Simulation summary

Formula, Space group, Case, Method, Remark, Arrhenius activation energy of the c-axis mass-transport diffusion coefficient of W (not the tracer coefficient) at 300 °C [eV], log₁₀ of the c-axis W diffusivity for net mass transport (not the tracer diffusivity) in cm²/s at 100 °C, log₁₀ of the c-axis W diffusivity for net mass transport (not the tracer diffusivity) in cm²/s at 300 °C, log₁₀ of the c-axis W diffusivity for net mass transport (not the tracer diffusivity) in cm²/s at 400 °C
tungsten silicide, I4/mmm, no deviation from stoichiometry, RPBE + transition-state theory with r²SCAN vibrations, the same calculation in r2SCAN missed its lab check on diffusion in compounds; a lower path may exist; may not be converged with the cell's size, 7.90, -104.7, -67.4, -57.1